DFT results

Si(001)/SiO₂ interface, model 3, Si dangling bond (backed by three Si, a centre of the Pb family) near the interface, 0.9 Å into the Si from interface 1, total charge 0, reaction: Si• + H2 → Si-H + H by HISS (remark: one path at one site in one model; the same calculation in HSE06 missed its lab check) → reaction energy from separated reactants to separated products 1.02 eV
near-interface Al dangling bond back-bonded to three N for Si₃N₄ on polar Al₀.₂₅Ga₀.₇₅N faces, 0.7 Å into the Al0.25Ga0.75N from interface 1, the metal face, (0001), of Al0.25Ga0.75N against Si3N4, total charge 0, reaction: Al• + H2 → Al-H + H by r2SCAN (remark: one path at one site in one model; not checked against measurements) → reaction energy from separated reactants to separated products 1.02 eV